Simulation summary

wurtzite indium nitride, Ar$_{i}$ defect by DD-RSH-CAM => nearest-neighbour distance d$_{NN}$ of Ar (neighbour: In), charge 0 2.51 Å